{"formula": "Cd2ZnSSe2", "sg": "Pm", "case": "neutral cadmium vacancy defect (site 2 of 4), periodic cell with 48 atoms", "xc": "BEEF-vdW", "remark": "doubtful: the moment doesn't fit the electron count, so bands are partly filled on this k-mesh", "net μ_spin per cell [Bohr magnetons]": 0.748, "largest local magnetic moment (spin contribution) [Bohr magnetons]": 0.097}